DFT results

r²SCAN gives CrNb5 (space group Cmmm, #65) (-1.2% (010) biaxial strain) a longest Cr–neighbour distance in the first coordination sphere of 2.824 Å and an εzz (z normal to the (010) plane) of 1.833 %.
r²SCAN gives orthorhombic CrB a longest Cr–neighbour distance in the first coordination sphere of 2.258 Å.